lone antimony adatom on suspended monolayer 1H-MoSe2 with one Mo and three of its coordinating Se atoms missing, cut from the upper surface, at the top of the penetration barrier
functional: r²SCAN+rVV10
vertical displacement from the sheet midplane, upward positive: -1.10 Å
Bader charge of Sb: 0.43 e
Hirshfeld spin population of Sb, N↑ − N↓: 0.07 μ_B
net spin magnetization: 1 μ_B
shortest Sb–Se distance d_min: 2.63 Å
shortest Sb–Mo distance d_min: 2.64 Å

the gas-phase reaction MoO2HI → MoO2 + HI
functional: ωB97M-V//PBE0-D3(BJ)
remark: not checked against measurements
reaction enthalpy at 298 K: 295.6 kJ/mol
reaction Gibbs free energy at 298 K and 1 bar: 251 kJ/mol
reaction Gibbs free energy at 500 K and 1 bar: 222 kJ/mol
reaction Gibbs free energy at 700 K and 1 bar: 192 kJ/mol

MoN(CO)(ad) → Mo(CO)(ad) + N(ad) on β-Mo2N(001) (Mo/N-terminated)
functional: r²SCAN+rVV10//rev-vdW-DF2
remark: the same calculation in rev-vdW-DF2 missed its lab check; the saddle has no imaginary mode on a rigid slab
activation energy from the adsorbed reactant: 0.74 eV

reaction Hhfac* → hfac* + H* on Cu(111), Hhfac: hexafluoroacetylacetone (enol), hfac: hexafluoroacetylacetonate
functional: rev-vdW-DF2
remark: not checked against measurements
energy of reaction with all species adsorbed separately: -0.10 eV

gas-phase oxidative addition IrCp(CO) + HCl → IrHCpCl(CO)
functional: r²SCAN-D4//ωB97X-D3(BJ)
remark: the same calculation in ωB97M-V missed its lab check on activation energies; strong spin-orbit coupling is left out
enthalpy of activation at 298 K (triplet pathway, from separated reactants): -2.1 kJ/mol

bare Rh(111), N atom (in C6H18N3Sn; bonded to 2 C and Sn) of reacted Sn(NMe2)4 (split into C6H18N3Sn (on Rh) and C2H6N (on Rh)), coverage 1.01 per nm²
functional: r²SCAN ΔSCF on r²SCAN+rVV10 geometries
remark: not checked against measurements; other products may be lower; the hole is probably overscreened in this small cell; a charge-transfer final state, so the main line may lie higher
N 1s core-level shift (CLS) from N bonded to 2 C and one Sn in the isolated Sn(NMe2)4 molecule, aligned to the vacuum level by adding the adsorbate-free slab's work function: -0.27 eV
final-state (screening) part of the N 1s shift (relative to N bonded to 2 C and Sn in gaseous Sn(NMe2)4, after adding the adsorbate-free surface's work function): -1.90 eV

cleavage of hydrogen from surface-bound CHCHCH, with CHCHC and H both staying adsorbed, on RuAl(100) terminated by aluminum
functional: RPBE//rev-vdW-DF2
remark: not checked against measurements
energy of reaction with all species adsorbed separately: 0.84 eV

AlCl3 adsorbed on the α-cristobalite SiO2 (101) surface (4.9 single silanols nm⁻²), 0.61 intact molecules per nm²
functional: r²SCAN+rVV10
net QTAIM charge of the adsorbate: 0.03 e
adsorption-induced vacuum level shift: 0.56 eV

YNiIn in P-62m, No. 189, crystal structure from r2SCAN
functional: PBEsol + Boltzmann transport with a constant mean free path
remark: the same calculation in r2SCAN missed its lab check; so anisotropic that a polycrystal's value can lie far from the mean
295 K Hall concentration (unsigned, from the mean Hall coefficient): 2.20 ×10²² cm⁻³
Hall mobility per nanometre of carrier mean free path (T = 295 K): 2.02 cm2/V·s

the reaction Ti(NH2)(Cp)* → Ti(Cp)* + NH2* on N/Ti-terminated TiN(100)
functional: harmonic transition-state theory on r²SCAN+rVV10//rev-vdW-DF2
remark: the same calculation in rev-vdW-DF2 missed its lab check on barriers
log10(k_1/s⁻¹), forward step, T = 200 °C: -5.3
log10(k_1/s⁻¹), forward step, T = 300 °C: -2.1
log10(k_1/s⁻¹), forward step, T = 400 °C: 0.2
log10 of the reverse rate constant in s⁻¹ at 300 °C, per site at unit coverages: 10.6

Dy-substituted polar orthorhombic ZrO2 with Dy on 6.25% of cation sites and 1.56% of the O sites vacant to compensate it, fully relaxed, one Zr30Dy2O63 SQS, uniform switching through the tetragonal P4_2/nmc structure
functional: HSE06 on r²SCAN+rVV10 geometries
remark: not checked against measurements
ferroelectric switching energy barrier: 31.6 meV per formula unit

reaction Ti(C6H6)2* → Ti(cyclo[CCHCHCHCHCH])(C6H6)* + H* on Si-terminated C54-TiSi2(111) precovered with 15.4 Si per nm², A = 1.82 nm²
functional: harmonic transition-state theory on rev-vdW-DF2
remark: this method missed its lab check on clean surfaces' barriers; the barrier may be too high, as the path starts above the reactants' lowest state; the layer is metastable; the barrier may be too low, as DFT didn't follow the whole path
log10 of the reaction probability per gas-surface collision at 300 °C: -0.1

the gas-phase reaction Cu(OEt) → CuH + MeCHO
functional: transition-state theory on r²SCAN-D4//PBE0-D3(BJ)
remark: not checked against measurements
log10 k∞ (s⁻¹) at 200 °C: 1.9
log10 k∞ (s⁻¹) at 300 °C: 3.9
log10 k∞ (s⁻¹) at 400 °C: 5.3

amorphous multicomponent oxide with In, Ga and Zn cations in a mole ratio of 3:1:2, In atom (bonded to 6 O; 3.32 Å from the defect) at interstitial H (charge -1; as H on metal; nearest metals In at 1.8 Å, In at 2.1 Å, Zn at 2.6 Å, Ga at 3.1 Å and In at 3.2 Å)
functional: LAK on r²SCAN geometries
remark: such values missed their lab check, which had only other elements; a learned potential made the glass; usually not the lowest form at this charge
nuclear quadrupole interaction constant C_Q(¹¹⁵In): 194 MHz

diamond cubic Si in Fd-3m, No. 227, C at an interstitial site, charge +1, spin 1/2, about C2v symmetry, nucleus: Si with 4 Si at 2.34 to 2.36 Å, 3.29 Å from the atom with the most spin, mean of 4 alike
functional: r²SCAN on HSE06 geometries
local spin population from Voronoi analysis: 0.036 electrons

P-substituted 2H-MoS2 (P63/mmc, 6.25% of the S sublattice, 2.3×10²¹ dopants/cm³), bulk layered host at its undoped r2SCAN+rVV10 lattice constants, regularly spaced neutral dopants, without spin-orbit effects
functional: LAK on r²SCAN+rVV10 geometries
remark: the same calculation in HSE06 missed its lab check
plasma effective mass of holes (undoped host, rigid bands, same carrier density): 0.968 m_e
unscreened ħω_p (undoped host, rigid bands, same hole concentration): 1.81 eV

clean Mo(110) surface, etch step SF6(g) → 4 F (each on 3 Mo) + SF2 (on 2 Mo) (SF6 breaking its S-F bond), cell area 1.12 nm²
functional: r²SCAN+rVV10
remark: not checked against measurements
adsorption energy before reaction (negative if bound): -0.27 eV
E(product) − E(separated reactants): -9.57 eV

cleavage of iodine from surface-bound TaI4, with TaI3 and I both staying adsorbed, on Al3Ta(110) terminated by aluminum
functional: RPBE//rev-vdW-DF2
remark: this method puts whole depositions too far uphill
energy of reaction with all species adsorbed separately: -0.60 eV

amorphous multicomponent oxide with In, Ga and Zn cations in a mole ratio of 4:2:3, O atom (bonded to 3 In and 1 Zn; to 2 In and 1 Zn without the defect; 3.26 Å from the defect) at interstitial H (charge -1; as a hydroxyl; nearest metals Zn at 2.3 Å, Ga at 2.3 Å, Zn at 2.6 Å, Zn at 2.7 Å and In at 2.7 Å)
functional: r2SCAN
remark: such values missed their lab check; a learned potential made the glass; metals trap two of the electrons, and in HSE06 such forms are almost never as stable as charge +1; the sign means little, as η is near 1
¹⁷O C_Q: -3.18 MHz
quadrupolar asymmetry: 0.91

bare amorphous Al2O3, inhibitor layer of aniline (bound by aniline → C6H6N* + H*), 1.11 nm² cell
functional: HSE06-D3(BJ)//r²SCAN+rVV10
remark: r2SCAN+rVV10 missed its lab check on layers' densities and losses; one patch of a glass that a learned potential made
saturated surface coverage, with filling stopped when sites run out or the energy gain per further molecule is more than 0.7 eV below that of the first: 2.7 molecules per nm²

amorphous HfO2 with 6.7 OH per nm², tetrakis(tert-butoxo)hafnium adsorbed on a full inhibitor layer of bis(dimethylamino)dimethylsilane (bound by SiMe2(NMe2)2 + H* → SiC4H12N* + C2H7N; 1.7 per nm²), less one molecule per cell,, 1.19 nm² cell, gas at 10 Pa
functional: transition-state theory on optB88-vdW//r²SCAN+rVV10
remark: not checked against measurements; crowded by its periodic images; one patch of a glass that a learned potential made; with estimated vibrations
base-10 logarithm of the equilibrium fractional coverage of the intact adsorbate at 250 °C, without reactions: -0.4

zinc-blende ZnS in F-43m, No. 216, defect pair of the Zn vacancy and the Zn vacancy, most stable configuration of each charge state
functional: HSE06
remark: not checked against measurements
lowest principal value of the defect elastic dipole, q = -2, Fermi energy at the valence-band maximum (expansion positive): -8.2 eV
intermediate principal value of the elastic dipole tensor (positive = expansive) for charge state -2, Fermi level at the VBM: -2.0 eV
P_1 in the -2 charge state for E_F = E_v (elastic dipole principal values ordered P_1 ≥ P_2 ≥ P_3, positive for dilatation of the crystal): -0.8 eV

β-Si3N4(0001) surface with 6.0 NH2/nm² and 6.0 NH/nm², reaction N-H* + SiPh(OMe)3 → N-SiPh(OMe)2* + MeOH (first ligand exchange), surface supercell of 1.50 nm²
functional: ωB97M-V//r²SCAN+rVV10
remark: r2SCAN+rVV10 missed its lab check on barriers; a higher saddle may lie on the way
activation barrier from the adsorbed state: 1.18 eV
transition-state energy relative to the separated reactants: 0.38 eV
energy barrier of the reverse surface reaction, from adsorbed products: 1.06 eV
E_a,overall incl. desorption (largest energy increase from any state to a later one): 1.18 eV

amorphous In-Ga-Zn oxide (In:Ga:Zn = 1:3:2), O atom (bonded to 3 Ga; 2.53 Å from the defect) at an O vacancy holding one H (charge -1; as H on metal; the missing O was bonded to 2 Ga and 1 Zn; nearest metals Zn at 1.9 Å, Ga at 2.0 Å, Ga at 2.7 Å, Ga at 3.2 Å and In at 3.4 Å)
functional: r2SCAN
remark: not checked against measurements; a learned potential made the glass; metals trap two of the electrons, and in HSE06 such forms are almost never as stable as charge +1; without the cell's charged background, about 0.2 eV higher per unit of positive charge; with the core hole its sign may differ
O 1s binding energy shift without final-state effects, relative to the O average in the defect-free film: -0.04 eV
initial-state ΔBE(O 1s) vs. the same atom without the defect: -0.02 eV

bare, unpassivated (100) MgO, O atom (bonded to C, and to Mg of the surface) of intact adsorbed HCOOH, at a coverage of 0.71/nm²
functional: PBEsol ΔSCF on r²SCAN+rVV10 geometries
remark: not checked against measurements; at best metastable, as a reacted form is lower
O 1s binding energy shift relative to O bonded to C in gas-phase HCOOH: -3.75 eV

a single C adatom on monolayer WSe2
functional: HSE06//r²SCAN+rVV10
remark: the same calculation in r2SCAN+rVV10 missed its lab check on barriers; the adatom is metastable, as it's lower once it enters or rearranges the surface; it may sink or react before it hops
ΔE_hop, easy direction: 2.922 eV

gas-phase reaction MoO2(acac)2 → MoO2(acac) + acac, acac: acetylacetonate
functional: r²SCAN+rVV10//PBE0-D3(BJ)
remark: not checked against measurements
reaction enthalpy at 298 K: 327.6 kJ/mol

In-Zn-O in the amorphous phase (In:Zn at. ratio 1:2), Zn atom (bonded to 5 O; 2.87 Å from the defect) at an O vacancy holding one H (charge +1; as H on metal; the missing O was bonded to 4 In; nearest metals In at 1.9 Å, In at 2.2 Å, In at 2.5 Å, Zn at 2.9 Å and In at 2.9 Å)
functional: r2SCAN
remark: such values missed their lab check; a learned potential made the glass
⁶⁷Zn quadrupolar coupling constant C_Q: 12.8 MHz
quadrupolar asymmetry: 0.58

clean Pt(111) surface, full inhibitor layer of 3-hexyne (bound by hexyne → C6H9* + ½ H2), 1.67 nm² supercell, coverage of 3.0 molecules/nm²
functional: rev-vdW-DF2//r²SCAN+rVV10
remark: r2SCAN+rVV10 missed its lab check on layers' densities and losses
average ΔE of reaction per molecule: -1.93 eV
energy change on re-adsorption of the most loosely bound inhibitor molecule: -0.96 eV

interstitial carbon impurity at the 31° asymmetrical (-5 -3 4)/(-3 2 1) boundary in CuAl2 (θ phase), number 2 of 95 candidate sites, most stable first, ranked by a machine-learned force field, solute areal density 0.91 nm⁻²
functional: r²SCAN + Landauer transport
remark: this method missed its lab check on pure metals' clean boundaries
ΔRA relative to the clean boundary: 0.063 fΩ m²
area-specific resistance: 1.06 fΩ m²
mean reflection coefficient for electrons arriving from the (-5 -3 4) grain: 50.9 %
mean reflection coefficient for electrons arriving from the (-3 2 1) grain: 49.4 %
Landauer conductance per unit area: 0.4722 ×10¹⁵ S/m²

LaF3(0001), reaction LaBr2* + F* + SiBr4(g) → LaBr3* + SiFBr3(g) at a top La atom (originally bonded to 9 F), 1.33 nm² cell
functional: rev-vdW-DF2//r²SCAN+rVV10
remark: not checked against measurements
reaction energy of the ligand's uptake: -0.57 eV

gas-phase electron-impact dissociative ionization SiH2FI + e⁻ → I⁺ + SiH2F + 2e⁻
functional: PBE0-D3(BJ)//ωB97X-D3(BJ)
remark: not checked against measurements
thermochemical onset at 0 K: 13.62 eV